Computed values

We ran DFT-r2SCAN on Sc$_{4}$Ni$_{2}$InGe$_{4}$ (space group C2/m) and found that its spectral reflectance R(λ) at 450 nm is 46 %, its spectral reflectance R(λ) at 550 nm is 48 %, its spectral reflectance R(λ) at 633 nm is 50 % and its spectral reflectance R(λ) at 650 nm is 51 %.
When Sc3Ir2Ga9 (space group Immm) is calculated with DFT-r2SCAN, the colour parameter L* is 80, the CIELAB a* is -2, the yellowness (b*) is 3 and the chroma in the CIE L*a*b* colour space is 4.
When Pb4ZrSb3O13 (space group R3m) is calculated with DFT-r2SCAN, the interband ε$_{2}$ averaged over 800–2500 nm is 0.20.
When PtZn4 (space group Im-3m) is calculated with DFT-r2SCAN, the Pt–Zn nearest-neighbor distance is 2.48 angstrom.
We ran DFT-r2SCAN on La$_{5}$NiSn$_{2}$ (space group Pbam) and found that its maximum ρλ over the transport axes is 95.4 ×10⁻¹⁶ Ω m².
We ran DFT-r2SCAN on La12ZnSn3 (space group P4/mmm) and found that its zz component of the Zn electric-field-gradient tensor in its principal axis system is -0.03 ×10²¹ V/m².
We ran DFT-r2SCAN on Sr4Nb3O10 (space group I4/mmm) and found that its interband part of Im ε(ω) at a photon energy of 0.5 eV is 16, its interband part of Im ε(ω) at a photon energy of 0.75 eV is 25, its interband part of Im ε(ω) at a photon energy of 1 eV is 5.1, its interband part of Im ε(ω) at a photon energy of 1.25 eV is 0.28, its interband part of Im ε(ω) at a photon energy of 1.5 eV is 0.18 and its interband part of Im ε(ω) at a photon energy of 2 eV is 0.09.
When Gd3Ru2Ge3 (space group Cmcm) is calculated with DFT-r2SCAN, the n(Gd 5d) per atom summed over filled states is 2.1, the occupied Gd 5d band centre relative to E$_{F}$ is -2.23 eV, the n(Gd 4f) per atom summed over filled states is 7.0, the occupied Gd 4f band centre relative to E$_{F}$ is -5.13 eV, the n(Ru 4d) per atom summed over filled states is 7.4 and the occupied Ru 4d band centre relative to E$_{F}$ is -2.15 eV.